Computed values

Al (Fm3̄m, No. 225), jump of one solute Si atom into a neighboring Al vacancy, 2.83 Å jump with fractional vector 0, 0.5, 0.5 by PBEsol + a wind-force scattering model (remark: the same calculation in r2SCAN missed its lab check) -> electron-wind coefficient K, the wind's effective charge times the resistivity (negative if pushed along the electron flow) (current along the jump) -293 μΩ cm
Mo (Im3̄m, No. 229), jump of one solute Rh atom into a neighboring Mo vacancy, 2.73 Å jump with fractional vector 0.5, 0.5, 0.5 by RPBE + a wind-force scattering model (remark: the same calculation in r2SCAN missed its lab check; its sign is often wrong in transition metals) -> electron-wind coefficient K, the wind's effective charge times the resistivity (negative if pushed along the electron flow) (current along the jump) -213 μΩ cm
Ru (P6₃/mmc, No. 194), jump of one solute W atom into a neighboring Ru vacancy, 2.7 Å jump with fractional vector 1, 1, 0 by RPBE + a wind-force scattering model (remark: the same calculation in r2SCAN missed its lab check; its sign is often wrong in transition metals) -> electron-wind coefficient K, the wind's effective charge times the resistivity (negative if pushed along the electron flow) (current along the jump) 152 μΩ cm
Mo₃Al₈ (C2/m, No. 12), jump of one host Al atom into a neighboring Al vacancy, 2.68 Å jump with fractional vector -0.05, -0.5, 0.18, from the 4i Al site whose nearest neighbor is Al at 2.68 Å to the 4i Al site whose nearest neighbor is Al at 2.68 Å, cell with β = 101° by r2SCAN + a wind-force scattering model (remark: this method missed its lab check; the scattering model may not suit this case; may be far off, as the crystal has few carriers; the calculated sign isn't robust; its sign is often wrong in transition metals) -> electron-wind coefficient K, the wind's effective charge times the resistivity (negative if pushed along the electron flow) (current along the jump) -30 μΩ cm
Ta (Im3̄m, No. 229), jump of one solute Mo atom into a neighboring Ta vacancy, 2.86 Å jump with fractional vector 0.5, 0.5, 0.5 by r2SCAN + a wind-force scattering model (remark: this method missed its lab check; its sign is often wrong in transition metals) -> electron-wind coefficient K, the wind's effective charge times the resistivity (negative if pushed along the electron flow) (current along the jump) 128 μΩ cm
Nb (Im3̄m, No. 229), jump of one solute Ta atom into a neighboring Nb vacancy, 2.86 Å jump with fractional vector 0.5, 0.5, 0.5 by RPBE + a wind-force scattering model (remark: the same calculation in r2SCAN missed its lab check; its sign is often wrong in transition metals) -> electron-wind coefficient K, the wind's effective charge times the resistivity (negative if pushed along the electron flow) (current along the jump) 101 μΩ cm
AlIr (Pm3̄m, No. 221), jump of one host Ir atom into a neighboring Ir vacancy, 2.99 Å jump with fractional vector 1, 0, 0 by PBEsol + a wind-force scattering model (remark: the same calculation in r2SCAN missed its lab check; the calculated sign isn't robust; its sign is often wrong in transition metals) -> electron-wind coefficient K, the wind's effective charge times the resistivity (negative if pushed along the electron flow) (current along the jump) -33 μΩ cm
NbSi₂ (P6₂22, No. 180), jump of one host Si atom into a neighboring Si vacancy, 2.56 Å jump with fractional vector 0.32, 0.16, 0.33 by r2SCAN + a wind-force scattering model (remark: this method missed its lab check; its sign is often wrong in transition metals) -> electron-wind coefficient K, the wind's effective charge times the resistivity (negative if pushed along the electron flow) (current along the jump) -87 μΩ cm, electron-wind coefficient K, the wind's effective charge times the resistivity (negative if pushed along the electron flow) (current along c) -62 μΩ cm, electron-wind coefficient K, the wind's effective charge times the resistivity (negative if pushed along the electron flow) (current across c) -159 μΩ cm